r2SCAN+rVV10 predicts that a surface Rh atom (bonded to 9 Rh, and to Si of the adsorbate; 0.1 Å above the adsorbate-free surface's top heavy atom) beside reacted SiHCl3 (split into Cl2Si (on Rh), H (on Rh) and Cl (on Rh)) on bare Rh(111) (coverage 1.01 per nm²) (remark: other products may be lower) has a shortest Rh-Rh bond distance of 2.65 Å, a length of the longest rhodium–rhodium bond of 2.76 Å and an interatomic distance of the Rh-Si bond (substrate to adsorbate) of 2.26 Å.